DFT results

Formula & Space group & System & Method & Remark & Result \\
\hline
monoclinic HfO2 & P21/c & C on O's site next to Sn on Hf's site & r2SCAN & - & lowest energy found at a separation of 3.84 Å relative to the nearest-neighbor pair (charge state -2) 0.86 eV; lowest energy found at a separation of 4.02 Å relative to the nearest-neighbor pair (charge state -2) 0.91 eV; lowest energy found at a separation of 4.24 Å relative to the nearest-neighbor pair (charge state -2) 0.79 eV; lowest energy found at a separation of 4.36 Å relative to the nearest-neighbor pair (charge state -2) 0.83 eV; lowest energy found at a separation of 4.45 Å relative to the nearest-neighbor pair (charge state -2) 0.87 eV; lowest energy found at a separation of 4.49 Å relative to the nearest-neighbor pair (charge state -2) 0.86 eV \\
zinc-blende gallium monoarsenide & F-43m & N(As)-Ga(As) pair & r2SCAN & - & lowest energy found at a separation of 5.67 Å relative to the nearest-neighbor pair (charge state -2) 0.17 eV \\
2H-aluminium nitride & - & S(N)-Mg(Al) pair & r2SCAN & - & lowest energy found at a separation of 3.08 Å relative to the nearest-neighbor pair (charge state 0) 0.05 eV; lowest energy found at a separation of 3.64 Å relative to the nearest-neighbor pair (charge state 0) 0.24 eV; lowest energy found at a separation of 4.37 Å relative to the nearest-neighbor pair (charge state 0) 0.33 eV \\
wurtzite gallium mononitride & P63mc & v(Ga)-As(N) pair & r2SCAN & As_N–v_Ga can rearrange into a lower defect & lowest energy found at a separation of 3.23 Å relative to the nearest-neighbor pair (charge state -3) 1.51 eV; lowest energy found at a separation of 3.73 Å relative to the nearest-neighbor pair (charge state -3) 1.76 eV; lowest energy found at a separation of 3.74 Å relative to the nearest-neighbor pair (charge state -3) 1.73 eV; lowest energy found at a separation of 4.54 Å relative to the nearest-neighbor pair (charge state -3) 1.71 eV \\
monoclinic zirconium(IV) oxide & - & Nb(Zr)-Ca(Zr) pair & r2SCAN & - & lowest energy found at a separation of 4.56 Å relative to the nearest-neighbor pair (charge state -1) 0.26 eV \\
wurtzite zinc monoxide & - & Ga(Zn)-F(O) pair & r2SCAN & - & lowest energy found at a separation of 3.23 Å relative to the nearest-neighbor pair (charge state +2) -0.45 eV; lowest energy found at a separation of 3.79 Å relative to the nearest-neighbor pair (charge state +2) -0.50 eV; lowest energy found at a separation of 4.57 Å relative to the nearest-neighbor pair (charge state +2) -0.54 eV \\
4H-carborundum & - & Si(C)-Mg(Si) pair & r2SCAN & - & lowest energy found at a separation of 3.15 Å relative to the nearest-neighbor pair (charge state -2) -0.81 eV; lowest energy found at a separation of 3.61 Å relative to the nearest-neighbor pair (charge state -2) -0.52 eV; lowest energy found at a separation of 4.4 Å relative to the nearest-neighbor pair (charge state -2) -0.37 eV \\